DFT results

| Compound | System | Method | Remark | b(⁹¹Zr) (axial hf coupling, A∥ = a + 2b) [MHz] |
|---|---|---|---|---|
| m-ZrO2 | Y incorporated on the Zr sublattice, charge 0, spin 1/2, about C1 symmetry, nucleus: Zr with 7 O at 2.05 to 2.25 Å, 2.17 Å from the atom with the most spin | hybrid DFT (HSE06) | a lower, rearranged state exists; the isotropic part lacks core polarization | 0.59 |